Simulation summary

| Formula | Symmetry | System | Method | Strain energy Es [meV per atom] | Mean in-plane stress σ∥ (positive = tensile) [GPa] |
|---|---|---|---|---|---|
| ScIn3N4 | Pm-3m | -4.5% biaxial strain in the (001) plane, other dimensions held | DFT (PBEsol) | 81.03 | -26.54 |